DFT results

At the HSE06+D3 level, Ga2Te5 (space group #87) shows a volume of 28.9 Å³/atom.
According to DD-r2SCANH with spin-orbit coupling, Be4AlAsSe4 (space group #82) has a lowest direct band-to-band transition energy minus band gap in DD-r2SCANH of 0.36 eV.
At the PBEsol level, rock-salt ZrN (space group #225) shows a magnetic moment per atom of 0.00 μB per atom.
At the r2SCAN+rVV10 level, Mg2Zn5Al2O14H14Br4Cl2F4 (space group #2) shows a decomposition energy ΔEd (compound minus competing phases) of 31 meV/atom.
At the r²SCAN level, Mn3SbTe2 (space group Cm) (wavelength: 633, thickness: 10) shows a spectrally averaged (400–700 nm) volume-normalised absorption of a small nanosphere in water of 9.8 μm² per μm³, a spectrally averaged (700–1350 nm) volume-normalised absorption of a small nanosphere in water of 5.1 μm² per μm³ and an average interband ε2 from 800 to 2500 nm of 3.5.
According to r2SCAN+rVV10, BaCdSiS4 (space group Ama2) has a B0 of 39 GPa.
At the HSE06 level, Sn7Te3S10Cl8 (space group P1) shows a computed Eg of 0.63 eV.
At the r²SCAN level, Mg2Hf3TiCo2Ni4Sb6 (space group #156) shows a rigidity modulus of 76 GPa and a modulus of elasticity in tension of 189 GPa.
According to r2SCAN+rVV10, Ba2MgBi2F2 (space group P4/nmm) has a variation of reflectance R with polarisation at 555 nm of 10 points.
At the r²SCAN level, Hf2MoC2N (space group P63/mmc) shows a volume of 11.3 Å³/atom.
According to r²SCAN, HgAs2 (space group #98) has a computed Eg of 0.00 eV.
According to r²SCAN, Ca3CdO4 (space group #166) (remark: without LO-TO splitting) has a top zone-centre optical mode of 534 cm-1.